DFT results

HISS gives Co_Hf in monoclinic HfO2 in P2_1/c (total magnetic moment 3 μB for q = +2 and 2 μB for q = +1, metastable configuration at q = +1) (remark: the same atoms are lower as another defect; the spin is unsure; a lower electronic state was found; such values missed their lab check) a vertical emission energy if radiative (electron capture at charge +2) of 4.47 eV. r²SCAN predicts that Mn_Si in diamond cubic Si (total magnetic moment 3 μB for q = 0 and 4 μB for q = -1) (remark: may be a broken-symmetry spin state; such energies were too low in their lab check) has a vertical emission energy if radiative (electron capture at charge 0) of 0.18 eV, a vertical photoionization energy (electron release from charge -1) of 0.32 eV, a vertical emission energy if radiative (hole capture at charge -1) of 0.45 eV and a vertical photoionization energy (hole release from charge 0) of 0.59 eV.